Calculated properties

We ran DFT (r2SCAN) on Sm4YbNi2B6 (space group R-3m) and found that its crystallographic density Dx is 7.71 g cm⁻³ and its N(EF) is 0.606 per eV per atom.
When V5F12 (space group P3) is calculated with r²SCAN+U, the crystallographic density Dx is 3.75 g cm⁻³ and the N(EF) is 0.512 per eV per atom.
We ran DFT (r2SCAN) on KNbF₆ (potassium hexafluoroniobate) (space group P4₂/mcm) and found that its crystallographic density Dx is 3.05 g cm⁻³ and its atomisation energy per atom is 4.97 eV per atom.
We ran DFT (r2SCAN) on CsCl-type AlIr and found that its crystallographic density Dx is 13.58 g cm⁻³, its atomisation energy per atom is 6.40 eV per atom and its N(EF) is 0.184 per eV per atom. Experiment gives it a density of 13.709 g/cm³ (X-ray).
We ran r²SCAN+rVV10 on CsCrCl₃ (cesium chromium trichloride) (space group C2/c) and found that its crystallographic density Dx is 3.56 g cm⁻³, its energy relative to competing phases is -10 meV per atom and its atomisation energy per atom is 3.58 eV per atom.
When VWC2 (space group R3m) is calculated with DFT (r2SCAN), the crystallographic density Dx is 11.11 g cm⁻³, the energy relative to competing phases is 43 meV per atom, the atomisation energy per atom is 7.32 eV per atom and the N(EF) is 0.34 per eV per atom.
We ran DFT (PBE) on BaGe2P2 (space group P42mc) and found that its crystallographic density Dx is 4.48 g cm⁻³, its energy relative to competing phases is -22 meV per atom and its atomisation energy per atom is 3.80 eV per atom. As measured, it has a density of 4.6 g/cm³ (single crystal, measured density).
We ran r²SCAN+rVV10 on cesium ytterbium iodide (CsYbI₃) (space group Pnma) and found that its crystallographic density Dx is 5.38 g cm⁻³, its energy relative to competing phases is -22 meV per atom and its atomisation energy per atom is 3.27 eV per atom.
When neodymium nickel platinum oxide (Nd₂NiPtO₆) (space group P2₁/c) is calculated with r²SCAN+U, the crystallographic density Dx is 8.71 g cm⁻³ and the energy relative to competing phases is -36 meV per atom.
We ran DFT (PBE) on dysprosium mercury carbide (Dy₃HgC) (space group Pm3̄m) and found that its crystallographic density Dx is 9.90 g cm⁻³, its energy relative to competing phases is -4 meV per atom and its N(EF) is 1.31 per eV per atom.
We ran r²SCAN+rVV10 on GaZnAsTe (space group Pmn2₁) and found that its crystallographic density Dx is 5.57 g cm⁻³ and its atomisation energy per atom is 3.02 eV per atom.
We ran DFT (PBE) on the Ta-W compound TaW₂ (space group C2/m) and found that its crystallographic density Dx is 18.16 g cm⁻³, its energy relative to competing phases is -30 meV per atom, its atomisation energy per atom is 8.42 eV per atom and its N(EF) is 0.41 per eV per atom.
We ran DFT (r2SCAN) on thallium tin sulfide (Tl₂Sn₂S₃) (space group C2/c) and found that its crystallographic density Dx is 6.14 g cm⁻³, its energy relative to competing phases is -14 meV per atom and its atomisation energy per atom is 3.27 eV per atom. In experiments on Tl2Sn2S3 (monoclinic), the density is 6.55 g/cm³ (X-ray).
We ran DFT (r2SCAN) on the Lu-Os compound LuOs₂ (space group Fd3̄m) and found that its crystallographic density Dx is 17.76 g cm⁻³, its atomisation energy per atom is 7.20 eV per atom and its N(EF) is 1.01 per eV per atom.
When the Cs-Pt-Zn compound CsPt₂Zn₂ (space group I4/mmm) is calculated with DFT (r2SCAN), the crystallographic density Dx is 10.11 g cm⁻³, the atomisation energy per atom is 3.19 eV per atom and the N(EF) is 0.31 per eV per atom.
When strontium copper chromium sulfide (SrCuCrS₃) (space group Cmcm) is calculated with DFT (r2SCAN), the crystallographic density Dx is 4.43 g cm⁻³, the energy relative to competing phases is 48 meV per atom and the atomisation energy per atom is 4.30 eV per atom.
When AlO(OH) (aluminum oxide hydroxide) (space group P2₁2₁2₁) is calculated with DFT (r2SCAN), the crystallographic density Dx is 3.57 g cm⁻³, the energy relative to competing phases is 34 meV per atom and the atomisation energy per atom is 5.37 eV per atom. In the lab, AlO(OH) (diaspore, Pnma) shows a density of 3.44 g/cm³ (single crystal).
We ran r²SCAN+rVV10 on LaBr2Cl (space group P21/m) and found that its crystallographic density Dx is 4.75 g cm⁻³, its energy relative to competing phases is -1 meV per atom and its atomisation energy per atom is 4.62 eV per atom.
When W2Ge (space group I4/mcm) is calculated with DFT (r2SCAN), the crystallographic density Dx is 15.97 g cm⁻³, the atomisation energy per atom is 6.27 eV per atom and the N(EF) is 0.71 per eV per atom.
When the Ta-Os compound TaOs₂ (space group Fd3̄m) is calculated with DFT (PBE), the crystallographic density Dx is 19.34 g cm⁻³, the energy relative to competing phases is 175 meV per atom, the atomisation energy per atom is 8.32 eV per atom and the N(EF) is 1.04 per eV per atom.
We ran r²SCAN+U on CsAlMo₂O₈ (cesium aluminum molybdate) (space group P3̄m1) and found that its crystallographic density Dx is 3.66 g cm⁻³ and its energy relative to competing phases is -20 meV per atom.
When potassium rhodium arsenide (KRh₂As₂) (space group I4/mmm) is calculated with r²SCAN+rVV10, the crystallographic density Dx is 6.26 g cm⁻³, the energy relative to competing phases is -116 meV per atom, the atomisation energy per atom is 4.43 eV per atom and the N(EF) is 0.29 per eV per atom.
When calcium palladium germanide (Ca₂PdGe) (space group Cmcm) is calculated with DFT (r2SCAN), the crystallographic density Dx is 4.76 g cm⁻³, the atomisation energy per atom is 3.79 eV per atom and the N(EF) is 0.192 per eV per atom.
We ran r²SCAN+rVV10 on thallium lead selenide (Tl₄PbSe₄) (space group P2₁/c) and found that its crystallographic density Dx is 8.09 g cm⁻³ and its atomisation energy per atom is 2.98 eV per atom.